HSE06 run on aluminum nitride (AlN), Ca_{Al}-H_{i} associate, total magnetization (μB): 0 for q = 0, 1 for q = -1, metastable minimum for q = -1 (remark: one charge is never the lowest (negative U); one vibration describes it poorly; from an extrapolated curve; such barriers missed their lab check, and real ones can be far lower) finished: classical electron-capture energy barrier from the crossing of the configuration-coordinate curves, initial charge 0 = 0.64 eV
r2SCAN run on gallium nitride (GaN), Al_{Ga}-Va_{Ga} associate, N↑ − N↓ equivalent to 2 μB at q = -1 and 1 μB at q = -2 (remark: from an extrapolated curve; such barriers missed their lab check, and real ones can be far lower) finished: classical hole trapping barrier from configuration-coordinate potential energy curves, defect charge -2 before capture = 1.06 eV
DD-r2SCAN run on magnesium oxide (MgO), Tc_{Mg}, N↑ − N↓ equivalent to 2 μB at q = +3 and 3 μB at q = +2 (remark: such barriers missed their lab check, and real ones can be far lower) finished: classical hole trapping barrier from configuration-coordinate potential energy curves, defect charge +2 before capture = 0.03 eV, nonradiative hole capture barrier in the Marcus approximation, charge state +2 before capture = 0.04 eV
r2SCAN run on gallium phosphide (GaP), Ti_{Ga}, N↑ − N↓ equivalent to 0 μB at q = +1 and 1 μB at q = 0 (remark: such barriers missed their lab check, and real ones can be far lower) finished: classical hole trapping barrier from configuration-coordinate potential energy curves, defect charge 0 before capture = 0.46 eV, nonradiative hole capture barrier in the Marcus approximation, charge state 0 before capture = 0.43 eV
r2SCAN run on m-ZrO2, Sr_{Zr}, total magnetization (μB): 0 for q = 0, 1 for q = -1, metastable minimum for q = -1 (remark: one charge is never the lowest (negative U); one vibration describes it poorly; the host also self-traps holes; from an extrapolated curve; such barriers missed their lab check, and real ones can be far lower) finished: classical hole trapping barrier from configuration-coordinate potential energy curves, defect charge -1 before capture = 0.95 eV, nonradiative hole capture barrier in the Marcus approximation, charge state -1 before capture = 0.47 eV
DD-r2SCAN run on gallium arsenide (GaAs), N_{i}, N↑ − N↓ equivalent to 1 μB at q = 0 and 0 μB at q = -1 (remark: such barriers missed their lab check, and real ones can be far lower) finished: classical electron-capture energy barrier from the crossing of the configuration-coordinate curves, initial charge 0 = 0.00 eV, Marcus barrier for conduction-band electron capture by the 0 charge state = 0.00 eV, nonradiative hole capture barrier in the Marcus approximation, charge state -1 before capture = 0.17 eV
DD-r2SCAN run on zinc oxide (ZnO), In_{Zn}-Va_{Zn} associate, N↑ − N↓ equivalent to 1 μB at q = 0 and 0 μB at q = -1 (remark: the carrier changes its orbital on the way; such barriers missed their lab check, and real ones can be far lower) finished: classical electron-capture energy barrier from the crossing of the configuration-coordinate curves, initial charge 0 = 0.24 eV, Marcus barrier for conduction-band electron capture by the 0 charge state = 0.39 eV, nonradiative hole capture barrier in the Marcus approximation, charge state -1 before capture = 0.06 eV
HSE06 run on anatase TiO2, vanadium replacing Ti, N↑ − N↓ equivalent to 1 μB at q = 0 and 2 μB at q = -1 (remark: the host also self-traps holes; from an extrapolated curve; such barriers missed their lab check, and real ones can be far lower) finished: classical hole trapping barrier from configuration-coordinate potential energy curves, defect charge -1 before capture = 1.27 eV